Calculations on the 8-formula-unit anatase TiO$_{2}$ supercell with 1 Hf substituted for Ti (film orientation: (101), biaxial strain: +2%, SG: P1) with r²SCAN+rVV10 (remark: not checked against measurements) yield a calculated band gap of 2.59 eV. Calculations on the 180° domain wall on the (31$\bar{4}$0) plane in wurtzite SiC (IDB* inversion domain boundary, kinks every 3½ unit cells, wall step by motion of these kinks, biaxial strain of +2% normal to the c axis) with r²SCAN+rVV10 (remark: not checked against measurements; small changes of the gap are unreliable) yield a calculated band gap (of a single domain, on the supercell's k-mesh) of 2.82 eV, a calculated band gap (with the walls, on the supercell's k-mesh) of 2.74 eV, a valence-band offset relative to a single domain of 0.11 eV and a ΔE$_{CBM}$ (vs. single domain) of 0.03 eV. With HSE06 on r²SCAN+rVV10 geometries, we obtain for (Sr, Sn)-codoped w-GaN with Sr on 8.33% and Sn on 8.33% of cation sites (zero stress, single Ga$_{40}$Sr$_{4}$Sn$_{4}$N$_{48}$ SQS, homogeneous polarization switching via the nonpolar h-BN-like phase) a calculated band gap (at the transition state) of 1.91 eV. With HSE06 on r²SCAN+rVV10 geometries, we obtain for Ba-doped polar orthorhombic Hf$_{0.5}$Zr$_{0.5}$O$_{2}$ (Pca2₁) with Ba on 3.12% of cation sites and charge-compensating vacancies on 1.56% of O sites ((111)-oriented film at -3% biaxial strain, single Zr$_{16}$Hf$_{15}$BaO$_{63}$ special quasirandom structure) (remark: not checked against measurements) a calculated band gap (counting any defect levels) of 5.39 eV. With HSE06 on r²SCAN+rVV10 geometries, we obtain for h-BN-like ZnO with 4.17% Be substitution on the cation sublattice, layers constrained to be planar (stress-free, Zn$_{46}$Be$_{2}$O$_{48}$ SQS supercell, one configuration) (remark: this method missed its lab check) a calculated band gap (counting any defect levels) of 2.86 eV. Calculations on (Ca, Si)-codoped w-GaN with Ca on 16.7% and Si on 16.7% of cation sites (stress-free, Ga$_{32}$Ca$_{8}$Si$_{8}$N$_{48}$ SQS supercell, one configuration) with DFT-HSE06 (remark: this method missed its lab check) yield a calculated band gap (counting any defect levels) of 2.63 eV. Calculations on tellurium-doped HfO$_{2}$, monoclinic P21/c polymorph, 3.12% cation-site doping (stress-free, Hf$_{31}$TeO$_{64}$ SQS supercell, one configuration) with DFT-HSE06 (remark: not checked against measurements) yield a calculated band gap (counting any defect levels) of 4.77 eV. With HSE06 on r²SCAN+rVV10 geometries, we obtain for Ce-doped polar orthorhombic Hf$_{0.25}$Zr$_{0.75}$O$_{2}$ (Pca2₁) with Ce on 3.12% of cation sites (σ = 0, one Zr$_{24}$Hf$_{7}$CeO$_{64}$ SQS supercell, coherent polarization reversal with polar/spacer layer exchange) (remark: another path to the same state is lower) a calculated band gap (at the transition state) of 4.24 eV.